DFT results

1. gas-phase ion-pair formation e⁻ + GaMe(nBu) → GaMe⁺ + nBu⁻ + e⁻: CCSD(T)//ωB97X-D3(BJ) (remark: not checked against measurements) minimum energy thermochemically required for the reaction at 0 K 9.11 eV
2. Cl⁻ production by DEA to gas-phase SiHClBrI with SiHBrI as the neutral fragment: ωB97M-V//ωB97X-D3(BJ) (remark: not checked against measurements) minimum energy thermochemically required for the reaction at 0 K 1.02 eV
3. the gas-phase ion-pair formation e⁻ + Hf(NMe2)(OH)3 → Hf(OH)3⁺ + NMe2⁻ + e⁻: ωB97M-V//ωB97X-D3(BJ) (remark: not checked against measurements) minimum energy thermochemically required for the reaction at 0 K 9.88 eV
4. gas-phase dissociative ionization e⁻ + RhCp(SMe2) → Rh(SMe2) + Cp⁺ + 2 e⁻: r2SCAN-D4//ωB97X-D3(BJ) (remark: not checked against measurements; a ground state's spin is unsure) minimum energy thermochemically required for the reaction at 0 K 11.45 eV
5. gas-phase dissociative ionization e⁻ + AlMe(tBu) → AlMe + tBu⁺ + 2 e⁻: PBE0-D3(BJ)//ωB97X-D3(BJ) (remark: not checked against measurements) minimum energy thermochemically required for the reaction at 0 K 8.09 eV
6. gas-phase dissociative electron attachment e⁻ + SiHMe(OEt)2 → SiMe(OEt)2⁻ + H: r2SCAN-D4//ωB97X-D3(BJ) (remark: not checked against measurements) minimum energy thermochemically required for the reaction at 0 K 2.86 eV
7. the gas-phase dissociative electron attachment e⁻ + SnMe2(OMe) → SnMe(OMe) + CH3⁻: CCSD(T)//ωB97X-D3(BJ) (remark: not checked against measurements) minimum energy thermochemically required for the reaction at 0 K 1.15 eV
8. gas-phase ion-pair formation e⁻ + ZnEtF → ZnEt⁺ + F⁻ + e⁻: ωB97M-V//ωB97X-D3(BJ) (remark: not checked against measurements) minimum energy thermochemically required for the reaction at 0 K 9.12 eV